Computed values

| crystal | symmetry | system | theory | remark | result |
|---|---|---|---|---|---|
| Ba2AgO4 | I4/mmm, tetragonal | - | DFT-PBEsol | - | average DOS within approximately ±0.2 eV of the Fermi level 0.231 states/eV per atom |
| SrReSi | P4/nmm, tetragonal | - | DFT (LDA) | - | average DOS within approximately ±0.4 eV of the Fermi level 0.854 states/eV per atom |
| (001)-oriented UCrO4 surface | P2_1/c, monoclinic | 10.7 Å film | hybrid DFT (HSE06) | - | largest atomic spin magnetic moment 2.412 μ_B |
| (100)-oriented RbSrSb surface | P4/nmm, tetragonal | 11.2 Å film | hybrid DFT (HSE06) | - | theoretical lowest direct band-gap energy E_dir 1.508 eV |
| ScSb5Se6Te3 | Cm, monoclinic | 2D sheet, 1 layer | HISS | doubtful | ionisation energy 5.1 eV |
| Sc6GaAl | Amm2 | - | DFT (r2SCAN) | - | average DOS within approximately ±0.4 eV of the Fermi level 1.270 states/eV per atom |
| MgSc3S | Pm-3m, cubic | iron substituting for magnesium (FeMg), 1 in 8 | SOGGA | doubtful | average DOS within approximately ±0.4 eV of the Fermi level 0.880 states/eV per atom |
| In6Ga4As3P3Sb4 | C222, orthorhombic | - | GAM | - | mean atomic volume 30 Å^3/atom |
| Rh3BSn | I4/mcm, tetragonal | - | DFT (r2SCAN) | - | cell parameter a 5.729 angstrom; c-axis length 8.481 angstrom; ρ 10.46 g/cm^3; average nearest-neighbor distance 2.198 angstrom; minimum distance between any two atoms 2.078 angstrom |
| W3SiO8 | Immm, orthorhombic | - | DFT (r2SCAN) | - | mean atomic volume 10 Å^3/atom |
| (11-20)-oriented AgAl7 surface | R-3m, rhombohedral | 5.7 Å film | DFT (r2SCAN) | - | theoretical bandgap 0.0 eV |
| CaSn2S5 | Pmmn, orthorhombic | 2D sheet, 3 layers | rVV10 | - | cleavage energy Ecl 0.3 J/m2 |
| PbCdSn2Se4 | P2/m, monoclinic | bromine substituting for selenium (BrSe) (next to 1 Cd, 2 Pb and 3 Sn), 1 in 16 | DFT-PBEsol | doubtful | substitution energy 0.0 eV |
| double perovskite strontium aluminum niobate | - | scandium substituting for niobium (ScNb), 1 in 4 | DFT (r2SCAN) | - | net spin magnetization integrated over the cell 1.997 μ_B; largest atomic spin magnetic moment 0.170 μ_B |
| Sc3Ru2Ni | P4/mmm, tetragonal | neutral antisite scandium on the ruthenium sublattice (ScRu), 24-atom cell, from the pure elements | DFT (r2SCAN) | - | defect formation energy 1.9 eV |
| (10-10)-oriented Sc2BiSe surface | R-3m, rhombohedral | 4.6 Å film | DFT-PBEsol | - | surface energy σ 0.8 J/m2 |
| Ba3Sr3SnGeO2 | R-3m, rhombohedral | - | OFR2 | - | mean atomic volume 28 Å^3/atom |
| ZrIn3 | I4/mmm, tetragonal | - | DFT (r2SCAN) | - | mean atomic volume 22 Å^3/atom |
| (110)-oriented SrSc4Zn5 surface | P4/mmm, tetragonal | 9.6 Å film | PET-OMat-S (machine-learned potential) | - | surface energy σ 0.9 J/m2 |
| (100)-oriented KCdAs surface | P4/nmm, tetragonal | 6.8 Å film | DFT (r2SCAN) | - | theoretical bandgap 0.6 eV |
| Al3GaP2Sb2 | Pm, monoclinic | - | HSE12 | doubtful: it includes the strain energy of another functional's geometry | ΔE_mix vs. Pmn21 Ga2PSb and Pmn21 Al2PSb 15.25 meV per atom |
| GaAlBP3 | P3m1, trigonal | neutral phosphorus monovacancy (VP) (site 1 of 6), 48-atom cell | DFT (LDA) | doubtful: the moment doesn't fit the electron count, so bands are partly filled on this k-mesh | net spin magnetization integrated over the cell 0.501 μ_B; largest atomic spin magnetic moment 0.059 μ_B |
| chalcopyrite CuBS2 | - | rhenium substituting for copper (ReCu), 1 in 8 | DFT (r2SCAN) | - | cell parameter a 5.010 angstrom; c-axis length 9.014 angstrom; ⟨d⟩ from the doped site to its 4 NNs 2.260 angstrom; change in average atomic volume 0.589 % |
| MgRuGa2 | P2_1/c, monoclinic | - | DFT (r2SCAN) | - | mean atomic volume 16 Å^3/atom |
| Li2SnS2O | P1, triclinic | - | MACE-MPA-0+D3(BJ) (machine-learned potential) | - | mean atomic volume 18 Å^3/atom |
| Cu2GeTe3 (copper germanium telluride) | Imm2, orthorhombic | (010) surface plane, 6.3 Å film | GAM | doubtful: it includes the strain energy of another functional's geometry | surface energy σ 0.2 J/m2 |
| Ag2SiSeTe2 | Cmc2_1, orthorhombic | - | DFT-PBEsol | - | enthalpy of formation -0.1 eV atom⁻¹ |
| MgLaZnIn | F-43m | (110) surface, 12.8 Å film | DFT-PBEsol | - | surface energy σ 0.9 J/m2 |
| (10-11)-oriented La2Pd6In surface | P-3m1, trigonal | 11.6 Å film | SG4 | doubtful: it includes the strain energy of another functional's geometry | surface energy σ 1.2 J/m2 |
| (100)-oriented BaMgCu surface | P4/nmm, tetragonal | 10.8 Å film | DFT (r2SCAN) | - | surface energy σ 0.7 J/m2 |
| CrFePd2Pt4 | P4/mmm, tetragonal | - | DFT (r2SCAN) | - | enthalpy of formation -0.3 eV atom⁻¹ |
| Ga2Al2P3As | Cmm2, orthorhombic | neutral antisite phosphorus on the arsenic sublattice (PAs), 32-atom cell | DSH | - | theoretical largest spacing between adjacent energy levels near the Fermi level 2.191 eV; theoretical electronic gap between occupied and empty levels 2.191 eV |